Simulation summary

At the DFT-PBEsol level, the band of the C-H stretch of CH bonded to two C and Ru (5 modes per cell) at the reacting site before the step O-Ru(C5H5)* + H2O → O-Ru(OH)* + CpH (earlier: RuCp2 binds at O-H and loses Cp as CpH) on alpha-cristobalite SiO2 (101) surface carrying 4.9 × 10¹⁴ single silanols/cm² (computational cell 1.6 nm² in area) (remark: not checked against measurements; rough, from few k-points) shows an IR intensity per cell summed over both in-plane directions of 14 km/mol.